{"formula": "Cu2Sr3O4", "sg": "P4/mmm", "xc": "r2SCAN", "calculated band gap [eV]": 1.3}
{"formula": "Mg2AgF6", "sg": "C2/m", "xc": "r2SCAN", "total magnetic moment per atom [μ_B/atom]": 0.0}
{"formula": "BaHfAl", "sg": "Pmmm", "xc": "r2SCAN", "total magnetic moment per atom [μ_B/atom]": 0.0}
{"formula": "BiPdNd2", "sg": "C2/c", "case": "NM calculation", "xc": "r2SCAN", "formation energy [eV per atom]": -0.9}
{"formula": "MgFe4O5", "sg": "C2221", "xc": "r²SCAN+U", "total magnetic moment per atom [μ_B/atom]": 0.0}
{"formula": "Ti3LaBa2H3O6", "sg": "P6_3/mmc", "xc": "r2SCAN", "shear modulus of elasticity [GPa]": 65, "Young's modulus (Y) [GPa]": 166}
{"formula": "C20H2O10N20Se18", "sg": "P-1", "xc": "r²SCAN+D4", "formation energy [eV per atom]": 0.2}
{"formula": "ordered Cs2Te0.5S0.5", "sg": "P4/mmm", "case": "(101) surface plane", "xc": "r2SCAN", "surface energy γ [J/m^2]": 0.1}